CaNi4O8 (space group R-3m)
functional: DFT (r2SCAN)
compression modulus: 108 GPa

orthorhombic MgMnN2 (space group #62)
functional: DFT (r2SCAN)
compression modulus: 156 GPa

Ni2SiO4 (space group Fd-3m)
functional: r2SCAN+U
compression modulus: 224 GPa
lab value: bulk modulus = 214 GPa (γ (spinel), 298 K, isothermal)

rhombohedral PbMgO3 (space group #148)
functional: DFT (r2SCAN)
compression modulus: 138 GPa

rhombohedral GdTaC2 (space group #166)
functional: DFT (r2SCAN)
compression modulus: 213 GPa

CrMnSb2 (space group P-3m1)
functional: DFT (r2SCAN)
compression modulus: 67 GPa

HfTi2C (space group Cmmm)
functional: DFT (r2SCAN)
compression modulus: 140 GPa

orthorhombic LiAlSe2 (space group #33)
functional: DFT (r2SCAN)
compression modulus: 40 GPa

CeNiBi (space group F-43m)
functional: DFT (r2SCAN)
compression modulus: 77 GPa

orthorhombic FeRh6B3 (space group #36)
functional: DFT (r2SCAN)
compression modulus: 234 GPa

tetragonal Cu3BS4 (space group #121)
functional: DFT (r2SCAN)
compression modulus: 103 GPa

monoclinic Cr3Te2S2 (space group #12)
functional: DFT (r2SCAN)
compression modulus: 62 GPa